DFT results

GaOF [P4$_1$2$_1$2] | G0W0 with the Bethe-Salpeter equation (from r2SCAN) | computed optical energy gap from BSE on top of G0W0: 5.46 eV | lowest G₀W₀-BSE excitation energy at Q = 0: 5.46 eV | computed E$_b$ of the optical-gap exciton: 0.49 eV
ordered Mg$_{0.5}$Zn$_{0.5}$S [P-4m2] | G0W0 with the Wannier-Mott model (from r2SCAN) (remark: with the binding by the Wannier-Mott model) | computed optical energy gap from BSE on top of G0W0: 4.32 eV | lowest G₀W₀-BSE excitation energy at Q = 0: 4.32 eV
Zn$_3$BeS$_4$ [R3m] | G0W0 with the Wannier-Mott model (from r2SCAN) (remark: with the binding by the Wannier-Mott model) | computed optical energy gap from BSE on top of G0W0: 4.03 eV | lowest G₀W₀-BSE excitation energy at Q = 0: 4.03 eV